DFT results

Calculations on one Kr atom in amorphous Zr2Al2O7 (at one cell's lowest site, centred 1.96 Å from the nearest atom of the undisturbed glass, closest contact Kr to O 2.68 Å) with r2SCAN+rVV10 (remark: not checked against measurements; a learned potential made the glass; bonds of the glass change) yield a binding energy of the dissolved species in the host (free gas as zero, negative if bound) of 1.81 eV and a zero-point energy correction to the solution energy of 0.03 eV.